We ran r2SCAN meta-GGA on Cu2InBS4 in No. 82 and found that its mean atomic volume is 17.5 Å3/atom.
We ran r2SCAN meta-GGA on Mo2IrCo2Pt3 in No. 25 and found that its mean atomic volume is 14.3 Å3/atom.
We ran OFR2 on V7Rh in No. 139 and found that its mean atomic volume is 13.0 Å3/atom.
When wolframite-type GaTaO4 in P2/c is calculated with MACE-MPA-0+D3(BJ) (machine-learned potential), the mean atomic volume is 10.8 Å3/atom.
When Pd6Au5Ag in No. 10 is calculated with EAM (force field), the mean atomic volume is 15.8 Å3/atom.
We ran vdW-DF2 on Ag2MgCl2Br2 in No. 65 and found that its mean atomic volume is 27.3 Å3/atom.
When Zn2HgS2Te in No. 119 (pressure: 1.5 GPa) is calculated with DFT (PBEsol), the mean atomic volume is 23.4 Å3/atom.
When Cr5Ru3 in Cmmm is calculated with MACE-MPA-0 (machine-learned potential), the mean atomic volume is 12.8 Å3/atom.